DFT results

Within MGGAC, orthorhombic Sc3InGaN5 (Imm2, No. 44) (biaxially strained by -4.5% in the (001) plane, cell otherwise fixed) is found to have a calculated bandgap of 1.39 eV.